Computed values

| formula | space group | functional | mean longitudinal optical phonon energy [meV] |
|---|---|---|---|
| half-Heusler ThRhSb | - | r²SCAN+rVV10 and r²SCAN | 19 |
| trigonal BiGaTeO₆ | P3̄1c | r²SCAN | 56 |
| antifluorite lithium oxide | - | r²SCAN | 91 |
| hexagonal LiBaSb | P6₃/mmc | r²SCAN+rVV10 and r²SCAN | 18 |
| monoclinic RhSbAs | P2₁/c | r²SCAN | 28 |
| monoclinic BiGaTe | Cm | r²SCAN+rVV10 and r²SCAN | 20 |
| monoclinic double perovskite Sr₂CaMoO₆ | - | r²SCAN | 69 |
| hexagonal yttria | P3̄m1 | r²SCAN | 68 |
| Ba2MgS3 | Pnma | r²SCAN+rVV10 and r²SCAN | 33 |
| monoclinic Ca₂Bi₂O₂Se₃ | C2/m | r²SCAN | 26 |
| cubic Ca₆SnO₈ | Fm3̄m | r²SCAN | 70 |
| rhombohedral LiErSe₂ | R3̄m | r²SCAN | 33 |
| orthorhombic Ca₂MgMoN₄ | Pmn2₁ | r²SCAN | 70 |
| triclinic LaSe₂F | P1̄ | r²SCAN | 26 |
| tetragonal MgZn₃Se₄ | I4̄2m | r²SCAN | 33 |
| Sr3ErRhO6 | R-3c | r²SCAN | 52 |